| Compound | Symmetry | System | Functional | Remark | Result |
|---|---|---|---|---|---|
| ZrAl₃ | C2/m | neutral missing aluminum atom (VAl) (site 1 of 3), Al-rich limit, 32-atom supercell | PET-MAD-S 1.6 (machine-learned potential) | - | defect formation energy 1.55 eV |
| (100)-oriented YHfNi surface | P4/nmm | thickness t = 13.3 Å | r²SCAN+rVV10 | doubtful: it includes the strain energy of another functional's geometry | surface energy per unit area 1.85 J m⁻² |
| PtSSe | - | tellurium-on-selenium substitution (TeSe) (site 2 of 3) in a sheet, 1 in every 9 substituted | HSE | - | theoretical widest band gap in the vicinity of the Fermi level 1.913 eV; theoretical E_LUMO − E_HOMO 1.913 eV |
| β-Ti3Au | Pm-3n | Mo substituting for Au, 25% Mo | SCAN | - | N(E) within ~0.4 eV of EF 1.199 states/eV per atom |
| K₂Na₂HgAs₂ | R-3m | - | r²SCAN | - | directional harmonic mean hole mass ⟨1/mh*⟩⁻¹ 1.167 m₀ |
| bridgmanite (MgSiO3) | Pnma | H substituting for O (4-fold site), 1 in 24 | SevenNet-0+D3(BJ) (machine-learned potential) | - | energy of substitution 5.37 eV |
| (10-10)-oriented WCoGe surface | P-62m | thickness t = 5.2 Å | HSE12s | - | net magnetization 0.83 μ_B/atom |
| Ba₃NiSb₂O₉ | P-3m1 | neutral missing barium atom (VBa) (site 1 of 2), 30-atom host supercell | r²SCANh | - | theoretical E_LUMO − E_HOMO 0.000 eV; total magnetization of the cell 2 μB; largest single-site spin moment (m_max) 1.583 μB |
| Pd₂CuSn₄ | R-3m | - | PET-OMAD-S (machine-learned potential) | - | lowest optical-branch frequency at the BZ center (negative for an imaginary mode) 58.37 1/cm |
| (101)-oriented Zr₅NiZn₄ surface | P4/mmm | thickness t = 9.6 Å | r²SCAN | - | N(E) within ~0.2 eV of EF 0.831 states/eV per atom |
| K₂NaInAs₂ | C2/c | - | r²SCAN | - | theoretical widest band gap in the vicinity of the Fermi level 1.163 eV; theoretical E_LUMO − E_HOMO 1.163 eV |
| B5P2AsSb2 | Imm2 | (010) surface, 6.8 Å film | GGA-PBEsol | - | surface energy per unit area 1.50 J m⁻² |
| 2H-BaNiO3 | P63/mmc | - | GW (G0W0 from r²SCAN) | - | theoretical widest band gap in the vicinity of the Fermi level 3.215 eV; theoretical E_LUMO − E_HOMO 3.215 eV |
| ScCu₂Si₂ | I4/mmm | titanium-on-scandium substitution (TiSc), 1 in every 5 substituted | LDA | - | N(E) within ~0.4 eV of EF 0.268 states/eV per atom |
| HfTiVSe₆ | Cm | - | HISS | - | theoretical band-gap energy 0.00 eV |
| Mg₈In₆AlCd | I4/mmm | - | vdW-DF-cx | doubtful: it includes the strain energy of another functional's geometry | E_f -0.10 eV/atom |
| Hf₅NbPd₄Al₆ | Amm2 | - | HSE | - | mean atomic volume 18.0 Å³/atom |
| Ba₃CaSn₂O₉ | P-3m1 | - | AM05 | - | N(E) within ~0.4 eV of EF 0.818 states/eV per atom |
| ZnRhF₆ | R-3 | bismuth-on-rhodium substitution (BiRh), 1 in every 4 substituted | r²SCAN | - | theoretical widest band gap in the vicinity of the Fermi level 1.660 eV; theoretical E_LUMO − E_HOMO 0.000 eV |
| Y₃Ge₂ | P4/mbm | - | GGA-PBEsol | - | compression modulus 77 GPa |
| MnPd₁₄Ag | P4/mmm | neutral antisite silver on the palladium sublattice (AgPd) (site 2 of 5), 32-atom host supercell | GGA-PBEsol | - | N(E) within ~0.4 eV of EF 1.289 states/eV per atom; spin polarization near the Fermi level 4.16 %; total magnetization of the cell 11.37 μB; largest single-site spin moment (m_max) 3.978 μB |
| AgCu₂Al₅ | Cm | neutral missing aluminum atom (VAl) (next to 8 Al and 5 Cu), 24-atom host supercell | r²SCAN | - | N(E) within ~0.4 eV of EF 0.316 states/eV per atom |
| Ca₄PdAu₂Ag | R-3m | neutral missing silver atom (VAg), 32-atom cell, chemical potentials of the pure elements | GGA-PBEsol | - | defect formation energy 0.44 eV |
| TiSnSe₄ | P2/c | 2D form, 1-layer slab | LDA | - | theoretical min. direct gap 0.342 eV |